vdW-DF-cx gives Ba2SrPbTe2S2 (P2/m) (remark: doubtful: the cell and its end members may not have kept one structure) an energy of mixing from Ba2SrPbTe4 and Ba2SrPbS4 in the P2/m structure of 81.57 meV/atom.